Computed values

monoclinic C$_4$H$_{10}$CuN$_2$O$_4$ (C2/m) was studied in r2SCAN+rVV10, where its magnetic moment equals 0.0 μB/atom.
Within r2SCAN+rVV10, trigonal TcLiCsI$_6$ (P312) is found to have a magnetic moment of 0.0 μB/atom.
monoclinic NpY$_2$K$_2$O$_6$ (C2/m) was studied in r2SCAN meta-GGA, where its magnetic moment equals 0.0 μB/atom.
orthorhombic RhRbF$_5$ (Imma) was studied in r2SCAN meta-GGA, where its magnetic moment equals 0.0 μB/atom.
monoclinic CaAg$_2$TlF$_8$ (P2/m) was studied in r2SCAN meta-GGA, where its magnetic moment equals 0.1 μB/atom.
VNi6Pd (P4/mmm) was studied in r2SCAN meta-GGA, where its magnetic moment equals 0.1 μB/atom.
Within r2SCAN+rVV10, Yb(H2PO2)3 (C2/m) is found to have a magnetic moment of 0.1 μB/atom.
tetragonal RuEuB (P4/nmm) was studied in r2SCAN+rVV10, where its magnetic moment equals 2.6 μB/atom.